First-principles data

DD-PBE0 on HSE06 geometries run on monoclinic hafnium dioxide in P2₁/c, monoclinic, fluorine–nitrogen complex (FO–NO), charge -1, spin 1/2, on the O site with 4 Hf at a mean 2.20 Å and the O site with 3 Hf at a mean 2.08 Å, about C1 symmetry, nucleus: Hf with 6 O at 2.07 to 2.28 Å and 1 F at 2.17 Å, with the most spin finished: spin-up minus spin-down electron count in the atom's Voronoi cell = 0.272 electrons
r2SCAN+rVV10 run on clean (2 × 1) Si(001) surface, band of the Si-H stretch of SiH bonded to three Si (one mode per cell) at the reacting site after the step Ge2H6(g) → Ge2H5* + H* (at neighbouring atoms of two dimers in one row (bare Si and bare Si)), lateral cell size 2.4 nm² (remark: not checked against measurements; this method's intensities are noisy on Si and Ge, and weak ones by twofold or more; the product may have lower forms) finished: integrated IR absorption intensity per cell, polarised along the surface normal = 10 km/mol
r2SCAN on r2SCAN+rVV10 geometries run on bare amorphous InGaZnO4, Cl atom (in CH3AlCl; bonded to Al) of reacted AlMe2Cl (split into CH3AlCl (on O) and CH3 (on O)), coverage 0.86 per nm² (remark: one small patch, and a learned potential made the glass; other products may be lower) finished: Cl Bader charge (ground state) = -0.81 e, QTAIM charge of Cl in the presence of the core hole, including the hole's charge = -0.03 e, number of electrons gained by the adsorbate on core-hole formation from Bader analysis, which overestimates the charge transfer = 0.14
transition-state theory on HSE06-D3(BJ)//r2SCAN+rVV10 with a ωB97M-V cluster correction run on amorphous SiO₂ slab terminated with OH at an areal density of 4.1 nm⁻², etch step (*O)Si(OH)3 + HF(g) → *OH + SiF(OH)3(g) (HF breaking the last Si-O back bond; once the site has reacted with 2 H2O), Si site with initial Si-O bond lengths of 1.61, 1.61, 1.63 and 1.65 Å, cleavage of the 1.63 Å bond, 1.45 nm² surface cell (remark: r2SCAN+rVV10 missed its lab check on barriers; one patch of a glass that a learned potential made; one site of one small amorphous model; the surface is metastable, as it has a lower form) finished: log10 of the elementary-step rate per free surface site in s⁻¹ from the gas at p = 1 Torr and T = 250 °C = -6.9, log10 of the elementary-step rate per free surface site in s⁻¹ from the gas at p = 1 Torr and T = 600 °C = -3.3, log10 of the forward rate constant (s⁻¹) at 25 °C, starting from the adsorbed reactant = -13.6, log10 of the forward rate constant (s⁻¹) at 250 °C, starting from the adsorbed reactant = -2.8, log10 of the forward rate constant (s⁻¹) at 600 °C, starting from the adsorbed reactant = 3.0
rev-vdW-DF2//r2SCAN+rVV10 run on SiCl₄ adsorbed at the a-Al₂O₃ surface with an F density of 7.2 per nm², molecular adsorption, coverage 0.90 nm⁻² (remark: not checked against measurements; one small patch, and a learned potential made the glass; the surface is metastable, as it has a lower form) finished: electronic adsorption energy ΔE_ads, exothermic negative = -0.52 eV
r2SCAN-D4//ωB97X-D3(BJ) run on gaseous GeF4(OMe2), name: (dimethyl ether)tetrafluorogermanium (remark: not checked against measurements) finished: first vertical ionization energy = 11.27 eV, ionization energy (adiabatic, cation in loosely held pieces) = 9.78 eV, electron affinity (adiabatic, anion in loosely held pieces) = 1.34 eV, VDE (fragmented anion, loosely held together) = 3.79 eV
rev-vdW-DF2 run on clean tungsten (110) surface, ordered monolayer of the thiol C10H5F17S (R-SH → RS* + ½ H2, R = 1H,1H,2H,2H-perfluorodecyl), areal density 2.83 nm⁻², 1-molecule supercell (remark: this kind of calculation missed its lab check) finished: film thickness from the topmost atom of the uncoated substrate to the topmost atom of the monolayer, ignoring hydrogen = 12.7 Å
r2SCAN on r2SCAN+rVV10 geometries run on bare Ru(0001) surface, surface Ru atom (bonded to 9 Ru, and to Cl and Mo of the adsorbate; 0.1 Å above the adsorbate-free surface's top heavy atom; one of 2 alike) beside the adsorbed product of the step MoCl3* → MoCl2* + Cl* (earlier: MoCl5 dissociates at its bond to Cl, then the fragment gives Cl to the face), adsorbed at a surface density of 0.99 × 10¹⁴ per cm² (remark: the product may have lower forms) finished: Ru Bader charge (ground state) = 0.08 e, QTAIM charge of Ru in the presence of the core hole, including the hole's charge = -0.20 e, spread of initial-state Ru 3d5/2 binding-energy shifts over like sites (maximum minus minimum) = 0.05 eV
r2SCAN ΔSCF on r2SCAN+rVV10 geometries run on clean (110) surface of RuAl, surface Ru atom (bonded to H, 6 Al and 4 Ru, and to S of the adsorbate; 0.1 Å above the adsorbate-free surface's top heavy atom; one of 2 alike) beside reacted H2S (split into S (on Al and Ru) and 2 × H (on Ru)), adsorbed at a surface density of 1.00 × 10¹⁴ per cm² (remark: its lab check passed, but had no case like this; its calibration, in a metal, may not carry over; other products may be lower) finished: binding energy E_b of the ruthenium 3d5/2 level with respect to the Fermi energy after calibration to one experimental line = 279.13 eV
r2SCAN+rVV10 run on β-Si3N4(0001) with 6.0 F and 6.0 NH per nm², etch step (*N)2(*NH)SiF + H2O(g) → (*N)2SiF(OH)···*NH2 (H2O adding across the Si-N back bond (to *NH)), 1.50 nm² cell (remark: not checked against measurements) finished: pre-reaction adsorption energy (negative = favorable) = -0.45 eV, relative energy of the product (separated reactants = 0) = 0.54 eV
HSE run on monoclinic zirconium oxide, chlorine–vacancy complex (ClO–VO), charge-state-specific ground-state geometry (remark: the supercell may bias an open shell's anisotropy; not checked against measurements) finished: slope of defect formation energy vs. (001) biaxial tensile strain, charge state +2, Fermi level at VBM = -139 meV/%, formation energy change per unit tensile strain under [100] uniaxial stress, q = +2, E_F at the valence band maximum = 27 meV/%
RPBE//r2SCAN+rVV10 run on bare MgO(100), etch step COF2(g) → COF (on 1 Mg and 1 O) + F (on 2 Mg) (COF2 breaking its C-F bond), 1.41 nm² cell (remark: not checked against measurements; a lower path may exist; the path starts from an adduct; the product is barely a minimum; the saddle covers only a later part of the step; the saddle covers only part of the step; the saddle may be that of another motion) finished: reverse activation energy = 0.02 eV